Calculated properties

We ran OFR2 on TaNb2WC4 (R3m) and found that its E_form is -0.48 eV atom⁻¹.
When Cr2Ga (I4/mcm) is calculated with r²SCAN (remark: doubtful: it relaxed to a cell whose proportions differ from the given one's by over 8%), the E_form is 0.37 eV atom⁻¹.
We ran RPA@r2SCAN on MgTaRuCu (F-43m) and found that its E_form is -0.04 eV atom⁻¹.
When ordered Mo0.75W0.25Se3 (Cm) is calculated with r²SCAN (remark: doubtful: it includes the strain energy of another functional's geometry), the E_form is -0.17 eV atom⁻¹.
We ran DFT-LDA on Sc4Ir3Pd (Cmmm) (remark: doubtful: it includes the strain energy of another functional's geometry) and found that its E_form is -1.03 eV atom⁻¹.
We ran GGA-PBEsol on FeAu2Ag6 (C2/m) and found that its E_form is 0.09 eV atom⁻¹.
When Zr2C (P-3m1) is calculated with GGA-PBEsol, the E_form is -0.65 eV atom⁻¹.
We ran optB88-vdW on Sn3Ge7Si2 (Cm) and found that its E_form is 0.09 eV atom⁻¹.
We ran r2SCAN+D3(BJ) on AsPTe3 (C2/m) and found that its E_form is 0.11 eV atom⁻¹.
When Lu4FeMg3 (P4/mmm) is calculated with GGA-PBEsol, the E_form is -0.03 eV atom⁻¹.
We ran GGA-PBEsol on BiInSe2 (R-3m) and found that its E_form is -0.38 eV atom⁻¹.
We ran PET-OMat-S (machine-learned potential) on CsTlIn2ICl3 (Pm) (remark: doubtful: it relaxed to a cell whose proportions differ from the given one's by over 8%) and found that its E_form is -1.18 eV atom⁻¹.
When Ti4CuAl5 (P4/mmm) is calculated with MACE-MPA-0 (machine-learned potential), the E_form is -0.39 eV atom⁻¹.
When C7Br5N (Pc) is calculated with DFT-LDA (remark: doubtful: it includes the strain energy of another functional's geometry), the E_form is 0.25 eV atom⁻¹.
When RbAuO2 (Cmcm) is calculated with MACE-MPA-0 (machine-learned potential), the E_form is -0.93 eV atom⁻¹.
When Cd3SeTe2 (P-3m1) is calculated with BLYP, the E_form is -0.36 eV atom⁻¹.